DFT results

| formula | space group | theory | vibrational free energy (50 K) [meV/atom] | vibrational free energy (100 K) [meV/atom] | vibrational free energy (200 K) [meV/atom] | vibrational free energy (298 K) [meV/atom] | vibrational free energy (600 K) [meV/atom] | vibrational free energy (1000 K) [meV/atom] |
|---|---|---|---|---|---|---|---|---|
| tetragonal Ni₂Ti₂GeSb | #122 | DFT-r2SCAN | 36 | 34 | 19 | -6 | -125 | -342 |
| tetragonal ZnMnLa₂As₂O₂ | #115 | DFT-r2SCAN | 37 | 33 | 16 | -12 | -138 | -364 |
| SrGeSe2 | C2/c | r²SCAN+rVV10 | 21 | 14 | -13 | -52 | -215 | -491 |
| hexagonal VLa₄OSe₆ | #186 | DFT-r2SCAN | 26 | 21 | -2 | -37 | -185 | -441 |
| monoclinic TaGaSrO₅ | #15 | DFT-r2SCAN | 65 | 63 | 52 | 34 | -57 | -234 |
| orthorhombic In₁₁Ni₆La₅ | #65 | DFT-r2SCAN | 21 | 15 | -11 | -49 | -209 | -480 |
| B2 VRu | Pm-3m | DFT-r2SCAN | 31 | 28 | 10 | -19 | -151 | -385 |
| rock-salt CdS | - | DFT-r2SCAN | 26 | 20 | -3 | -37 | -186 | -443 |
| Cs2Li3GaO4 | Ibam | DFT-r2SCAN | 58 | 55 | 42 | 21 | -81 | -272 |
| tetragonal ScBa₂O₃F | #107 | DFT-r2SCAN | 46 | 43 | 28 | 5 | -109 | -317 |
| orthorhombic Sr₄N₂S | #63 | DFT-r2SCAN | 34 | 30 | 11 | -18 | -149 | -382 |
| hexagonal In₃Au₂PdSc₃ | #189 | DFT-r2SCAN | 24 | 19 | -5 | -41 | -192 | -453 |
| CuFeP2O7 | P1 | r²SCAN+U | 87 | 85 | 76 | 60 | -20 | -177 |
| CuGeON | Pmc21 | DFT-r2SCAN | 72 | 70 | 60 | 42 | -46 | -217 |
| monoclinic MnCa₂GeO₆ | #14 | r²SCAN+U | 68 | 67 | 60 | 46 | -32 | -193 |
| trigonal Bi₂SrBa₂ | #164 | r²SCAN+rVV10 | 11 | 0.0 | -37 | -87 | -284 | -606 |
| C8H6O6Pb | P-1 | r²SCAN+rVV10 | 179 | 177 | 171 | 160 | 105 | -8 |
| orthorhombic Ca₂GeO₄ | #62 | DFT-r2SCAN | 66 | 65 | 56 | 40 | -46 | -215 |
| tetragonal Au₃SrGe | #129 | DFT-r2SCAN | 15 | 4 | -31 | -78 | -267 | -577 |
| hexagonal GaFeNd₃S₇ | #173 | DFT-r2SCAN | 35 | 31 | 13 | -15 | -143 | -372 |
| K2LaCl5 | Pnma | r²SCAN+rVV10 | 24 | 19 | -4 | -39 | -190 | -449 |
| GeAsTe | Pnna | r²SCAN+rVV10 | 26 | 20 | -5 | -40 | -193 | -455 |
| L21 AlNbNi₂ | - | DFT-r2SCAN | 32 | 28 | 9 | -21 | -155 | -392 |
| rhombohedral Ag₂GeTeO₆ | #146 | DFT-r2SCAN | 64 | 61 | 48 | 28 | -69 | -254 |